tetragonal Zr3NbCu8Si8 in #123 was studied in r2SCAN, where its net magnetic moment equals 0.00 μB per atom. Within r2SCAN, orthorhombic K2ZnO2 in #72 is found to have a net magnetic moment of 0.00 μB per atom. orthorhombic CaTi4SnGe2O12 in #59 was studied in r2SCAN, where its net magnetic moment equals 0.00 μB per atom. tetragonal K2Th3As3S2 in #139 was studied in r2SCAN+rVV10, where its net magnetic moment equals 0.00 μB per atom. Within r2SCAN, triclinic La12Ir5OsO36 in #2 is found to have a net magnetic moment of 0.02 μB per atom. tetragonal Hg8AlSi2AsTe16 in #81 was studied in r2SCAN+rVV10, where its net magnetic moment equals 0.00 μB per atom. tetragonal MgTh2O2Te3 in #139 was studied in r2SCAN+rVV10, where its net magnetic moment equals 0.00 μB per atom. rhombohedral Ni5O8 in #166 was studied in r2SCAN+U, where its net magnetic moment equals 0.00 μB per atom.